{"compound": "Mo(110), with half a layer of O in threefold hollows (2×1)", "system": "Cl atom (bonded to Hf, and to Mo of the surface) of intact adsorbed HfCp2Cl2, coverage 0.89 per nm²", "method": "r2SCAN+rVV10", "bonded Cl–Hf distance [Å]": 2.64, "Cl–Mo(surf) bond length [Å]": 2.62, "height h above the top non-H atom of the adsorbate-free slab [Å]": 1.5}